- YScSi2O7 (C2): hybrid DFT (HSE06) (remark: doubtful: it includes the strain energy of another functional's geometry) mixing energy relative to Sc₂Si₂O₇ and Y₂Si₂O₇ in the C2/m structure 0.599 meV atom⁻¹